A C atom (bonded to 3 F and C; 2.7 Å above the adsorbate-free surface's top heavy atom) of intact adsorbed hexafluoroacetylacetone (enol) on bare CoSi2(111), ending in a Si-Co-Si trilayer (coverage 0.91 per nm²) was studied in r2SCAN on r2SCAN+rVV10 geometries, where its ground-state Bader charge of C equals 1.85 e, its Bader charge on C in the core-hole state, including the charge of the hole equals 0.85 e and its adsorbate Bader electron gain in the core-hole state (overstates charge transfer) equals 0.61.
A C atom (in C5H4N; bonded to H, N and C) of reacted pyridine (split into C5H4N (on Ir and O) and H (on Ir)) on Ir(111) with one fcc-bound O atom per four top-layer Ir atoms (2×2 periodicity) (θ = 0.98 nm⁻²) was studied in r2SCAN on r2SCAN+rVV10 geometries (remark: other products may be lower), where its ground-state Bader charge of C equals 0.39 e, its Bader charge on C in the core-hole state, including the charge of the hole equals -0.75 e and its adsorbate Bader electron gain in the core-hole state (overstates charge transfer) equals 0.64.
An O interstitial paired with C on the Si site (O_{i}–C_{Si}) in 4H-SiC [P6_3mc] (4H phase, q = 0, Si and C lattice sites with 4 Si–C distances of 1.88–1.89 Å and 4 C–Si distances of 1.88–1.90 Å, respectively) was studied in DFT (r2SCAN), where its net Bader charge of one carbon atom located 0.8 Å from the centre of the defect equals -0.75 e, its net Bader charge of one carbon atom located 1.2 Å from the centre of the defect equals 0.08 e, its net Bader charge of one carbon atom located 2.0 Å from the centre of the defect equals -2.00 e, its net Bader charge of one silicon atom located 2.3 Å from the centre of the defect equals 2.78 e, its net Bader charge of one carbon atom located 2.3 Å from the centre of the defect equals -2.02 e and its net Bader charge of one silicon atom located 2.5 Å from the centre of the defect equals 2.85 e.
Within r2SCAN on r2SCAN+rVV10 geometries, a C atom (in C2H7NSi; bonded to 3 H and N; one of 2 alike) of the adsorbed product of the step O-H* + O-SiH(NMe2)2* → (O)2SiH(NMe2)* + HNMe2 (earlier: SiH(NMe2)3 binds at O-H and loses NMe2 as HNMe2) on OH-terminated amorphous SiO2 (4.1 OH nm⁻²) (θ = 0.69 nm⁻²) (remark: one small patch, and a learned potential made the glass; the surface is metastable, as it has a lower form; the product may have lower forms) is found to have a ground-state Bader charge of C of 0.39 e, a Bader charge on C in the core-hole state, including the charge of the hole of -0.75 e, an adsorbate Bader electron gain in the core-hole state (overstates charge transfer) of 0.08 and a full span of initial-state C 1s XPS shifts within the set of like atoms (highest − lowest) of 0.07 eV.
A C atom (in C4H10In; bonded to 2 H, C and In; one of 2 alike) of reacted InEt3 (split into C4H10In (on O) and C2H5 (on In)) on clean surface of InGaZnO4 in the amorphous phase (θ = 0.86 nm⁻²) was studied in r2SCAN on r2SCAN+rVV10 geometries (remark: one small patch, and a learned potential made the glass; other products may be lower), where its ground-state Bader charge of C equals -0.33 e, its Bader charge on C in the core-hole state, including the charge of the hole equals -1.17 e, its adsorbate Bader electron gain in the core-hole state (overstates charge transfer) equals 0.16 and its full span of initial-state C 1s XPS shifts within the set of like atoms (highest − lowest) equals 0.14 eV.
Within r2SCAN on r2SCAN+rVV10 geometries, a C atom (bonded to 3 F and C; C-F 1.34 to 1.35 Å, C-C 1.51 Å) of intact adsorbed hexafluoroacetylacetone (enol) on pristine Rh(111) (θ = 1.01 nm⁻²) is found to have a ground-state Bader charge of C of 1.82 e, a Bader charge on C in the core-hole state, including the charge of the hole of 0.82 e and an adsorbate Bader electron gain in the core-hole state (overstates charge transfer) of 0.64.
A C atom (bonded to H and 2 O) of intact adsorbed HCOOH on pristine Ru(0001) (θ = 0.99 nm⁻²) was studied in r2SCAN on r2SCAN+rVV10 geometries (remark: at best metastable, as a reacted form is lower), where its ground-state Bader charge of C equals 1.61 e, its Bader charge on C in the core-hole state, including the charge of the hole equals 0.38 e and its adsorbate Bader electron gain in the core-hole state (overstates charge transfer) equals 0.94.
Within r2SCAN on r2SCAN+rVV10 geometries, a C atom (bonded to 3 H and In; one of 3 alike) of intact adsorbed InMe3 on OH-terminated amorphous HfO2 (6.7 OH nm⁻²) (θ = 0.84 nm⁻²) (remark: one small patch, and a learned potential made the glass) is found to have a ground-state Bader charge of C of -0.34 e, a Bader charge on C in the core-hole state, including the charge of the hole of -1.21 e, an adsorbate Bader electron gain in the core-hole state (overstates charge transfer) of 0.09 and a full span of initial-state C 1s XPS shifts within the set of like atoms (highest − lowest) of 0.20 eV.
Within r2SCAN on r2SCAN+rVV10 geometries, a C atom (bonded to 3 H and C; one of 2 alike) of intact adsorbed iPrOH on Mo(110), with half a layer of O in threefold hollows (2×1) (coverage 0.89 per nm²) (remark: the hole is probably overscreened in this small cell) is found to have a Bader charge on C in the core-hole state, including the charge of the hole of -1.13 e and an adsorbate Bader electron gain in the core-hole state (overstates charge transfer) of 0.24.
Within r2SCAN on r2SCAN+rVV10 geometries, a C atom (in C4H9O; bonded to 2 H and 2 C; one of 2 alike) of reacted butanal (turned into C4H9O (with H from the slab, on Si)) on Si(100)-(2×1), with one H on each dimer atom (coverage 0.85 per nm²) (remark: other products may be lower) is found to have a ground-state Bader charge of C of 0.03 e, a Bader charge on C in the core-hole state, including the charge of the hole of -1.08 e, an adsorbate Bader electron gain in the core-hole state (overstates charge transfer) of 0.10 and a full span of initial-state C 1s XPS shifts within the set of like atoms (highest − lowest) of 0.11 eV.
Within r2SCAN on r2SCAN+rVV10 geometries, a C atom (in C13H17HfO; bonded to 3 H and C; C-C 1.49 Å) of the adsorbed product of the step O-H* + Hf(MeCp)2Me(OMe) → O-Hf(MeCp)2(OMe)* + CH4 on hydroxylated α-Al2O3(0001), with 15.3 bridging OH per nm² (coverage 0.73 per nm²) (remark: the product may have lower forms) is found to have a ground-state Bader charge of C of 0.04 e, a Bader charge on C in the core-hole state, including the charge of the hole of -1.11 e and an adsorbate Bader electron gain in the core-hole state (overstates charge transfer) of 0.11.
A C atom (in CO; bonded to O, and to Ru of the surface) of reacted COS (split into CO (on Ru) and S (on Al and Ru)) on bare RuAl(110) surface (θ = 1.00 nm⁻²) was studied in r2SCAN on r2SCAN+rVV10 geometries (remark: other products may be lower), where its ground-state Bader charge of C equals 0.89 e, its Bader charge on C in the core-hole state, including the charge of the hole equals 0.21 e and its adsorbate Bader electron gain in the core-hole state (overstates charge transfer) equals 1.08.
Within r2SCAN on r2SCAN+rVV10 geometries, a C atom (bonded to H, N and C; one of 2 alike) of intact adsorbed pyridine on bare monoclinic-phase ZrO2 (-111) substrate (θ = 0.75 nm⁻²) is found to have a ground-state Bader charge of C of 0.44 e, a Bader charge on C in the core-hole state, including the charge of the hole of -0.71 e, an adsorbate Bader electron gain in the core-hole state (overstates charge transfer) of 0.17 and a full span of initial-state C 1s XPS shifts within the set of like atoms (highest − lowest) of 0.08 eV.
Within r2SCAN on r2SCAN+rVV10 geometries, a C atom (bonded to 3 H and Ga; one of 3 alike) of intact adsorbed GaMe3 on (0001) surface of β-Si3N4 with NH2 and NH coverages of 6.0 and 6.0 nm⁻² (θ = 0.67 nm⁻²) is found to have a ground-state Bader charge of C of -0.38 e, a Bader charge on C in the core-hole state, including the charge of the hole of -1.20 e, an adsorbate Bader electron gain in the core-hole state (overstates charge transfer) of 0.10 and a full span of initial-state C 1s XPS shifts within the set of like atoms (highest − lowest) of 0.16 eV.
Within r2SCAN on r2SCAN+rVV10 geometries, a C atom (bonded to H, O and C) of intact adsorbed benzaldehyde on pristine Cu(111) (θ = 1.14 nm⁻²) is found to have a ground-state Bader charge of C of 0.79 e, a Bader charge on C in the core-hole state, including the charge of the hole of -0.44 e and an adsorbate Bader electron gain in the core-hole state (overstates charge transfer) of 0.95.
A C atom (bonded to 3 H and C; 4.3 Å above the adsorbate-free surface's top heavy atom) of intact adsorbed tBuCOOH on bare TiN(100) surface (θ = 0.86 nm⁻²) was studied in r2SCAN on r2SCAN+rVV10 geometries (remark: at best metastable, as a reacted form is lower), where its ground-state Bader charge of C equals -0.01 e.
Within r2SCAN on r2SCAN+rVV10 geometries, a C atom (bonded to 2 H, O and C; one of 2 alike) of gaseous ethylene glycol (gas phase, single molecule) is found to have a ground-state Bader charge of C of 0.53 e, a Bader charge on C in the core-hole state, including the charge of the hole of -0.56 e and a full span of initial-state C 1s XPS shifts within the set of like atoms (highest − lowest) of 0.21 eV.
Within r2SCAN on r2SCAN+rVV10 geometries, a C atom (in C6H19N2Si, which has no bond to the surface; bonded to 3 H and N; C-N 1.49 Å; one of 3 alike) of reacted SiMe2(NMe2)2 (turned into C6H19N2Si (with H from the slab, with no bond to the surface)) on anatase TiO2(001) hydroxylated to 4.7 terminal OH groups/nm² (θ = 0.78 nm⁻²) (remark: the real surface's full reconstruction is left out; other products may be lower) is found to have a ground-state Bader charge of C of 0.24 e, a Bader charge on C in the core-hole state, including the charge of the hole of -0.80 e, an adsorbate Bader electron gain in the core-hole state (overstates charge transfer) of 0.07 and a full span of initial-state C 1s XPS shifts within the set of like atoms (highest − lowest) of 0.39 eV.
A C atom (bonded to 3 H and Al, and to Al of the surface) of intact adsorbed AlMe3 on bare AlN(10-10) surface (θ = 1.08 nm⁻²) was studied in r2SCAN on r2SCAN+rVV10 geometries (remark: at best metastable, as a reacted form is lower), where its ground-state Bader charge of C equals -0.92 e, its Bader charge on C in the core-hole state, including the charge of the hole equals -1.46 e and its adsorbate Bader electron gain in the core-hole state (overstates charge transfer) equals 0.16.
Within r2SCAN on r2SCAN+rVV10 geometries, a C atom (bonded to 3 H and N; one of 8 alike) of intact adsorbed Hf(NMe2)4 on pristine Al(111) (θ = 0.91 nm⁻²) is found to have a ground-state Bader charge of C of 0.31 e and a full span of initial-state C 1s XPS shifts within the set of like atoms (highest − lowest) of 0.31 eV.